Simulation summary

Compound, Space group, Theory, Result
NbSnTe2, P-6m2, r2SCAN+rVV10, states at Fermi level with spin-orbit coupling 0.52 per eV per atom
Li5Au2Tl, I4/mmm, DFT (r2SCAN), states at Fermi level with spin-orbit coupling 0.32 per eV per atom
SnZr7, Fm-3m, DFT (r2SCAN), states at Fermi level with spin-orbit coupling 1.29 per eV per atom
PtY4TeS2, P2/m, DFT (r2SCAN), states at Fermi level with spin-orbit coupling 0.62 per eV per atom
CaAu8In2, C2/m, DFT (r2SCAN), states at Fermi level with spin-orbit coupling 0.25 per eV per atom
Ir4CoY2Si3, P-4m2, DFT (r2SCAN), states at Fermi level with spin-orbit coupling 0.48 per eV per atom; cohesive energy with spin-orbit coupling 6.22 eV/atom
Pu2PaRb3Se6, C2/m, r2SCAN+rVV10, states at Fermi level with spin-orbit coupling 0.91 per eV per atom
CoTe, P4/nmm, r2SCAN+rVV10, states at Fermi level with spin-orbit coupling 0.69 per eV per atom
AgPt2PdBa6, R3, DFT (r2SCAN), states at Fermi level with spin-orbit coupling 0.63 per eV per atom
Ga2Pt2CoMnTi2, P-4m2, DFT (r2SCAN), states at Fermi level with spin-orbit coupling 0.67 per eV per atom
AuCuTiZr, P4mm, DFT (r2SCAN), states at Fermi level with spin-orbit coupling 0.57 per eV per atom
Ti4C2SbSe, P-6m2, DFT (r2SCAN), states at Fermi level with spin-orbit coupling 0.45 per eV per atom
PbCuY, P6_3mc, DFT (r2SCAN), states at Fermi level with spin-orbit coupling 0.12 per eV per atom
IrCaSiN, P4/nmm, DFT (r2SCAN), states at Fermi level with spin-orbit coupling 0.16 per eV per atom; cohesive energy with spin-orbit coupling 5.64 eV/atom
La3Rh8Au, R-3m, DFT (r2SCAN), states at Fermi level with spin-orbit coupling 0.71 per eV per atom
W5NbTa4, P4/mmm, DFT (r2SCAN), states at Fermi level with spin-orbit coupling 0.76 per eV per atom; cohesive energy with spin-orbit coupling 7.52 eV/atom
CoVSb, F-43m, DFT (r2SCAN), states at Fermi level with spin-orbit coupling 0.96 per eV per atom
RuTaS4, Amm2, r2SCAN+rVV10, states at Fermi level with spin-orbit coupling 0.31 per eV per atom; cohesive energy with spin-orbit coupling 5.31 eV/atom
La4Sb3N2, C2/m, r2SCAN+rVV10, states at Fermi level with spin-orbit coupling 0.51 per eV per atom
Ba3Ni2Sb4, C2/m, r2SCAN+rVV10, states at Fermi level with spin-orbit coupling 0.51 per eV per atom
MoUC2, Pnma, DFT (r2SCAN), states at Fermi level with spin-orbit coupling 0.76 per eV per atom
Os2Eu3O10, C2/m, DFT (r2SCAN), states at Fermi level with spin-orbit coupling 0.78 per eV per atom
SnIn2Pt2PdY3, Amm2, DFT (r2SCAN), states at Fermi level with spin-orbit coupling 0.44 per eV per atom
TaNbIrPt, Pmmm, DFT (r2SCAN), states at Fermi level with spin-orbit coupling 0.63 per eV per atom; cohesive energy with spin-orbit coupling 7.03 eV/atom
GaAuBa2, P2_1/m, DFT (r2SCAN), states at Fermi level with spin-orbit coupling 0.45 per eV per atom
Ag2AuGa8, C2/m, DFT (r2SCAN), states at Fermi level with spin-orbit coupling 0.29 per eV per atom
Au3Ti2Zr3, P6_3/mcm, DFT (r2SCAN), states at Fermi level with spin-orbit coupling 0.74 per eV per atom
W3MnB3, Cmcm, DFT (r2SCAN), states at Fermi level with spin-orbit coupling 0.41 per eV per atom; cohesive energy with spin-orbit coupling 6.74 eV/atom
AlZnIr2Fe2Hf2, P-4m2, DFT (r2SCAN), states at Fermi level with spin-orbit coupling 0.27 per eV per atom; cohesive energy with spin-orbit coupling 5.43 eV/atom
BiLaCa2N, P4/mmm, r2SCAN+rVV10, states at Fermi level with spin-orbit coupling 0.45 per eV per atom
SnPd5P, P4/mmm, DFT (r2SCAN), states at Fermi level with spin-orbit coupling 0.43 per eV per atom
Ir3Te2Se4, C2/m, DFT (r2SCAN), states at Fermi level with spin-orbit coupling 0.25 per eV per atom